DFT results

AM05 run on beta-GaAgO2, zinc replacing gallium, 1 in 8 finished: calculated largest gap near E_F = 0.298 eV, calculated energy of the lowest unoccupied state relative to the highest occupied state = 0.000 eV; vs lab value: undoped GaAgO2 (β, Pna21): band gap = 2.1 eV
MS0 run on francium manganese bromide (FrMnBr3) [P6_3/mmc], tellurium replacing bromine, 1 in 18 (remark: not the ground state; doubtful: it includes the strain energy of another functional's geometry) finished: energy of substitution = 2.4 eV
HSE06 run on Sc4CS3 [I4/mmm] finished: compression modulus = 113 GPa
DSH run on Na6S2O9 [I4/mmm], neutral vacancy on the sulfur sublattice, 34-atom cell finished: calculated largest gap near E_F = 5.781 eV, calculated energy of the lowest unoccupied state relative to the highest occupied state = 5.781 eV, net spin magnetic moment per cell = 6 μB, maximum spin magnetic moment on a single atom = 1.401 μB
PET-OMat-S (machine-learned potential) run on V-Mn-Al compound V3Mn2Al2 [R-3m], neutral manganese-on-aluminum antisite, 28-atom cell, from the pure elements finished: E_f = 0.5 eV
HLE17 run on perovskite YTiO3 [Pnma] finished: maximum spin magnetic moment on a single atom = 0.906 μB; vs lab value: ordered moment = 0.77 μB (powder, for Ti, low temperature, neutron diffraction)
r²SCAN run on Al2MgGeN4 [Pm], neutral magnesium-on-germanium antisite, 32-atom cell finished: average outward relaxation of the first-neighbor shell around the defect = 0.158 Å, maximum change in position of a host atom = 0.220 Å
HSE06 run on Ta-Co-Al compound TaCo4Al5 [P4/mmm], (110) face, 8.0 Å film finished: calculated band gap = 0.0 eV
r²SCAN run on hafnium zirconium titanium nitride (HfZr4TiN6) [Pm], neutral vacancy on the zirconium sublattice (site 4 of 4), 24-atom cell finished: average outward relaxation of the first-neighbor shell around the defect = 0.080 Å, maximum change in position of a host atom = 0.104 Å
r²SCAN run on indium gallium phosphide (In2GaP3) [P2_1], neutral vacancy on the phosphorus sublattice (next to 1 Ga and 3 In), 24-atom cell, from the pure elements finished: E_f = 2.9 eV
HSE06 run on (11-20) PbCoO6At surface [P312], 7.8 Å film finished: calculated band gap = 0.9 eV
PBEsol run on Y-Ru-Al compound YRuAl11 [C2/m] finished: N(E) within ~0.4 eV of E_F = 0.420 states/eV per atom
PBEsol+DMFT run on Fe-Co compound Fe4Co [Fmmm] finished: calculated band gap = 0.0 eV
HSE06 run on (100) Ca2CdAsBi surface [Cmc2_1], 6.7 Å film finished: EA = 3.7 eV
HSE06 run on chromium platinum boride (Cr2Pt6B), thin film exposing the (111) face, about 14 Å thick (on the ordered crystal's own axes) finished: total magnetic moment per atom = 0.8 μB per atom
BLYP run on CsK3Sc4Te8 [Imm2] (remark: doubtful: it includes the strain energy of another functional's geometry) finished: ΔH_f = -1.4 eV/atom